{"compound": "W(110) (bare) against a-Si3N4 terminated by NH2 at 4.3 per nm² and NH at 4.3 per nm²", "system": "initial uptake of bis(diethylamino)silane after the inhibitor (dimethylamino)trimethylsilane (100 Pa; a layer with a one-molecule gap in each cell wherever it stays), precursor at 10 Pa", "method": "transition-state theory on optB88-vdW//r²SCAN+rVV10 (no better than guessing on published processes)", "remark": "r2SCAN+rVV10 missed its lab check on sticking probabilities; first steps on ideal surfaces, not a film's selectivity; one patch of a glass that a learned potential made; the slab has a lower form; this approach missed its lab check on selectivity; uptake on W(110) may be too high", "log10(R_W(110)/R_Si3N4) for uptake at 150 °C": 11.4, "log10(R_W(110)/R_Si3N4) for uptake at 250 °C": 10.7, "log10(R_W(110)/R_Si3N4) for uptake at 350 °C": 10.1}